DFT results

polar orthorhombic (space group No. 29) Hf₀.₅Zr₀.₅O₂ co-substituted with Gd (12.5% of cation sites) and Ti (6.25% of cation sites) plus compensating O-site vacancies (3.12% of O sites) (0 GPa, Hf₁₃Zr₁₃Gd₄Ti₂O₆₂ quasirandom supercell, single configuration) was studied in r2SCAN+rVV10 (remark: not checked against measurements; the polar phase is strongly distorted), where its a equals 5.223 Å, its b lattice parameter equals 5.099 Å and its unit-cell parameter c equals 5.105 Å.

An O atom (bonded to 2 Ga and 1 Zn; 2.65 Å from the defect) at an O vacancy (charge 0; the missing O was bonded to 2 In and 1 Ga; nearest metals Ga at 1.5 Å, In at 1.8 Å, In at 2.4 Å, Zn at 3.2 Å and Zn at 3.2 Å) in InGaZnO₄ quenched into the amorphous state at 3 K ps⁻¹ was studied in r2SCAN (remark: not checked against measurements; a learned potential made the glass; with the core hole its sign may differ), where its O 1s BE shift (initial state only) vs. mean O BE of the defect-free film equals 0.12 eV and its initial-state O 1s core-level shift (CLS) from the same atom's binding energy in the pristine structure equals 0.00 eV.